We ran DFT (r2SCAN) on the point defect Cd_Bi (8-fold site) in MgLa3Bi5 (space group #193) (1 of 20 replaced) and found that its substitution energy is 0.35 eV.

When Si substituting for Ga (site 3 of 4) in InGa4P4As (space group Cm) (1 in 12) is calculated with PET-OMat-S (machine-learned potential), the substitution energy is 0.81 eV.

When Zr substituting for Hf in HfTiGe (space group P4/nmm) (1 in 8) is calculated with r2SCAN+SOC, the substitution energy is -0.22 eV.

When the point defect Mn_V in V2Ru3 (space group #139) (1 of 10 replaced) is calculated with r2SCAN+rVV10, the substitution energy is 0.26 eV.

When the point defect Ta_V (site 2 of 3) in V5Mn6Ga (space group #12) (1 of 10 replaced) is calculated with DFT (r2SCAN) (remark: doubtful), the substitution energy is 0.85 eV.

We ran DFT (r2SCAN) on the point defect Ta_Ti in TiV5Sn2 (space group #115) (1 of 4 replaced) and found that its substitution energy is 0.34 eV.

When the point defect Se_O in BaBi2O6 (space group #162) (1 of 18 replaced) is calculated with MACE-MPA-0 (machine-learned potential), the substitution energy is 1.61 eV.

We ran SevenNet-l3i5 (machine-learned potential) on the point defect Se_S in Pd3In2S2 (space group #166) (1 of 8 replaced) and found that its substitution energy is 0.10 eV.

We ran rVV10 on the point defect Ga_Si (site 1 of 2) in orthorhombic SiAs2 (1 of 16 replaced) and found that its substitution energy is 0.22 eV.

We ran DFT (LDA) on the point defect I_Cl in K3YCl6 (space group #148) (1 of 18 replaced) (remark: doubtful: it includes the strain energy of another functional's geometry) and found that its substitution energy is 0.91 eV.

We ran GAM on Zn substituting for Mg in MgMnSn (space group P4/nmm) (1 in 8) (remark: doubtful: it includes the strain energy of another functional's geometry) and found that its substitution energy is 0.11 eV.

When the point defect P_Sb (next to 3 Ga and 1 In) in InGa5Sb6 (space group #3) (1 of 12 replaced) is calculated with PET-OMat-S (machine-learned potential), the substitution energy is -0.20 eV.

We ran DFT-PBEsol on the point defect Cd_Ga (site 4 of 4) in Ga4Al2BP7 (space group #160) (1 of 16 replaced) and found that its substitution energy is 1.71 eV.

When the point defect Se_P (next to 3 Al and 1 In) in InAl2P2Sb (space group #8) (1 of 12 replaced) is calculated with r2SCAN+D4 (remark: doubtful), the substitution energy is 0.62 eV.

When Se substituting for P in Ba4P2S (space group I41/amd) (1 in 8) is calculated with hybrid DFT (HSE06) (remark: doubtful: it includes the strain energy of another functional's geometry), the substitution energy is -1.35 eV.

We ran WC on Se substituting for O (site 1 of 2) in MgY2HfO6 (space group R3) (1 in 24) (remark: doubtful: it includes the strain energy of another functional's geometry) and found that its substitution energy is 5.36 eV.

When the point defect Mg_Ca (next to 6 Ca and 8 Pd) in Ca3LaPd4 (space group #123) (1 of 12 replaced) is calculated with DFT-PBEsol, the substitution energy is 0.24 eV.

We ran MACE-MPA-0 (machine-learned potential) on the point defect Sn_Si (site 3 of 8) in Si8CGe7 (space group #6) (1 of 16 replaced) and found that its substitution energy is 0.56 eV.

We ran optB86b-vdW on the point defect Ga_Zn in Li2ZnSi (space group #164) (1 of 18 replaced) (remark: doubtful: it includes the strain energy of another functional's geometry) and found that its substitution energy is 0.16 eV.

When Rh substituting for Se in beta-InSe (space group P63/mmc) (1 in 16) is calculated with MACE-MPA-0 (machine-learned potential) (remark: doubtful: it includes the strain energy of another functional's geometry), the substitution energy is 2.94 eV.

When the point defect P_O (site 2 of 2) in La3BiO6 (space group #148) (1 of 24 replaced) is calculated with hybrid DFT (HSE06), the substitution energy is 4.94 eV.

When the point defect Ti_Zr in HfZr2NbN4 (space group #123) (1 of 8 replaced) is calculated with TM (remark: doubtful: it includes the strain energy of another functional's geometry), the substitution energy is 0.23 eV.

We ran DFT (LDA) on the point defect As_Si in La2AlSi (space group #26) (1 of 8 replaced) (remark: doubtful: it includes the strain energy of another functional's geometry) and found that its substitution energy is -1.25 eV.

When S substituting for P in In6PAs2Sb3 (space group P3m1) (1 in 4) is calculated with hybrid DFT (HSE06) (remark: doubtful: it includes the strain energy of another functional's geometry), the substitution energy is -0.19 eV.